{"compound": "Zr6MnS2", "space_group": "P31m", "system": "neutral Ar interstitial, 27-atom cell", "method": "HSE", "remark": "doubtful", "M_tot per cell [μB]": 5.472}
{"compound": "tysonite-type BiF3", "system": "(0001) facet, 3.6 Å slab", "method": "GGA-PBEsol", "specific surface energy [J m-2]": 0.36}
{"compound": "Hg2NaKBr6", "space_group": "R-3", "method": "GGA-PBEsol", "incompressibility [GPa]": 11}
{"compound": "BiSb5Se2Te7", "space_group": "P3m1", "system": "neutral tellurium antisite on the antimony site (site 4 of 5), 45-atom host supercell", "method": "r²SCAN+D3(BJ)", "mean radial displacement of the defect's first coordination shell (positive outward) [Å]": 0.010, "maximum displacement of a host atom from its unrelaxed position [Å]": 0.056}
{"compound": "CdK2Cl4", "space_group": "C2/m", "system": "(100) facet, 11.5 Å slab", "method": "GGA-PBEsol", "conduction band minimum below the vacuum level [eV]": 2.41}
{"compound": "MnLi2TeO6", "space_group": "R3", "system": "vanadium incorporated on the tellurium sublattice, substitution level 1/4", "method": "GGA-PBEsol", "M_tot per cell [μB]": 11, "largest single-site spin moment (m_max) [μB]": 2.436}
{"compound": "Al3Cu4W", "space_group": "P4/mmm", "method": "PET-OMat-S (machine-learned potential)", "remark": "doubtful: it relaxed to a cell whose proportions differ from the given one's by over 8%", "lowest zone-center optical phonon frequency (negative if imaginary) [cm⁻¹]": 72.41}
{"compound": "Pt5Fe", "space_group": "P-62m", "system": "zinc incorporated on the iron sublattice, substitution level 1/6", "method": "r²SCAN", "N(E) within ~0.4 eV of E_F [states/eV per atom]": 0.917, "near-E_F spin polarization [%]": -16.38, "M_tot per cell [μB]": 27.68, "largest single-site spin moment (m_max) [μB]": 3.570}
{"compound": "CuAgCo2", "space_group": "I4/mmm", "method": "vdW-DF-cx", "N(E) within ~0.4 eV of E_F [states/eV per atom]": 1.148, "near-E_F spin polarization [%]": -73.59, "largest single-site spin moment (m_max) [μB]": 1.678}
{"compound": "ordered Sr1.25Ca0.75Ni", "space_group": "P1", "method": "r²SCAN", "average distance from Sr to its 3 nearest neighbors [Å]": 3.085}
{"compound": "TaLaSi3", "system": "(11-20) slab, slab thickness of about 9 Å, indexed in the ordered cell, Si atoms nearest the surface replaced with Ge", "method": "GGA-PBEsol", "N(E) within ~0.2 eV of E_F [states/eV per atom]": 0.640}
{"compound": "Bi2Mg", "space_group": "C2/m", "system": "neutral bismuth antisite on the magnesium site, in the bismuth-rich limit, using a cell of 36 atoms", "method": "GGA-PBEsol", "remark": "doubtful", "formation energy [eV]": 0.42}